First-principles data

* Pt2PdSi (space group Fmmm), on the lattice of Pt2PdAl: HSE density of states within about 0.2 eV of the Fermi level 0.167 states/eV per atom
* TaRhAgCu (space group F-43m, cubic), at the lattice parameters of TaRhCoCu: WC density of states within about 0.2 eV of the Fermi level 0.853 states/eV per atom, mean Fermi velocity 2.804 10⁵ m/s
* Ca3InO (space group Pm-3m, cubic): GGA-PBEsol density of states within about 0.2 eV of the Fermi level 0.701 states/eV per atom
* RhNi3 (space group I4/mmm, tetragonal), at the lattice parameters of CoNi3: PBEsol+SOC density of states within about 0.2 eV of the Fermi level 1.508 states/eV per atom, largest spin moment on one atom 0.594 μB, largest orbital moment on one atom, in size 0.037 μB
* Ti5Ir4Al (space group P4/mmm, tetragonal): LDA (VWN) density of states within about 0.2 eV of the Fermi level 1.073 states/eV per atom
* A15 Ti3Pd: AM05 density of states within about 0.2 eV of the Fermi level 1.377 states/eV per atom
* ScMg2 (space group Cmcm, orthorhombic): r²SCAN density of states within about 0.2 eV of the Fermi level 0.682 states/eV per atom
* IrPdGe (space group P-62m, hexagonal): PBEsol+SOC density of states within about 0.2 eV of the Fermi level 0.658 states/eV per atom
* Hf2VIn (space group P4/mmm, tetragonal): HSE density of states within about 0.2 eV of the Fermi level 0.648 states/eV per atom, mean Fermi velocity 4.210 10⁵ m/s
* MAX-phase V2CGe, sheared by +2.25% between the [1-100] and [11-20] axes: r2SCAN+SOC density of states within about 0.2 eV of the Fermi level 0.601 states/eV per atom, energy relative to the unstrained cell 1.683 meV/atom, shear stress 2.039 GPa
* TaMoSSe3 (space group P3m1, trigonal): rVV10 density of states within about 0.2 eV of the Fermi level 0.454 states/eV per atom, shear modulus (Hill average) 26.39 GPa, Young's modulus (Hill average) 67.40 GPa, elastic constant C11 158.5 GPa, elastic constant C12 50.63 GPa, elastic constant C13 12.04 GPa
* VPtGe (space group P21/m, monoclinic), +4.5% isotropic strain within the (100) plane: r2SCAN+SOC density of states within about 0.2 eV of the Fermi level 0.582 states/eV per atom
* LaNi2P2 (space group I4/mmm, tetragonal), at 5 gigapascals: SCAN density of states within about 0.2 eV of the Fermi level 0.347 states/eV per atom
* ScCuCoGa (space group F-43m, cubic): r²SCAN (remark: doubtful: a missing or small moment may come from starting with too little spin, or none) density of states within about 0.2 eV of the Fermi level 0.726 states/eV per atom, mean Fermi velocity 3.793 10⁵ m/s, Drude plasma energy (mean over directions) 4.673 eV, resistivity times mean free path, ρλ (mean over directions) 9.146 10⁻¹⁶ Ω m²
* ZrPt2SSe5 (space group P3m1, trigonal), +2.25% strain along [0001], no Poisson relaxation: LDA+SOC density of states within about 0.2 eV of the Fermi level 0.142 states/eV per atom
* Li3Tl (space group Fm-3m, cubic): rev-vdW-DF2 density of states within about 0.2 eV of the Fermi level 0.392 states/eV per atom, mean Fermi velocity 8.518 10⁵ m/s
* Zr2RhP (space group Amm2): r²SCAN density of states within about 0.2 eV of the Fermi level 0.702 states/eV per atom, mean Fermi velocity 3.586 10⁵ m/s, Drude plasma energy (mean over directions) 3.885 eV, resistivity times mean free path, ρλ (mean over directions) 13.10 10⁻¹⁶ Ω m²
* Cu3Au-type NbIr3, +2.25% biaxial strain in (001), no Poisson relaxation: LDA (VWN) density of states within about 0.2 eV of the Fermi level 0.441 states/eV per atom, mean Fermi velocity 5.694 10⁵ m/s
* TaCuZn2 (space group P4/mmm): LDA density of states within about 0.2 eV of the Fermi level 0.362 states/eV per atom, mean Fermi velocity 6.921 10⁵ m/s
* Sc4La (space group I4/m, tetragonal): HSE density of states within about 0.2 eV of the Fermi level 1.218 states/eV per atom
* Zr4BN3 (space group Pm-3m, cubic): r²SCAN density of states within about 0.2 eV of the Fermi level 0.300 states/eV per atom
* IrGe (space group P4/nmm): GGA-PBEsol density of states within about 0.2 eV of the Fermi level 0.771 states/eV per atom, mean Fermi velocity 4.262 10⁵ m/s, Drude plasma energy (mean over directions) 5.608 eV, Drude plasma energy (in the basal plane) 6.133 eV, Drude plasma energy (along c) 4.373 eV, resistivity times mean free path, ρλ (mean over directions) 8.056 10⁻¹⁶ Ω m²
* Mg2Y3Ag (space group P4/mmm, tetragonal): GGA-PBEsol density of states within about 0.2 eV of the Fermi level 1.044 states/eV per atom, shear modulus (Hill average) 24.55 GPa, Young's modulus (Hill average) 63.47 GPa, elastic constant C11 73.00 GPa, elastic constant C12 45.74 GPa, elastic constant C13 41.00 GPa
* V2In (space group I4/mmm): GGA-PBEsol density of states within about 0.2 eV of the Fermi level 0.711 states/eV per atom, mean Fermi velocity 3.436 10⁵ m/s, shear modulus (Hill average) 91.07 GPa, Young's modulus (Hill average) 226.5 GPa, elastic constant C11 248.0 GPa, elastic constant C12 118.8 GPa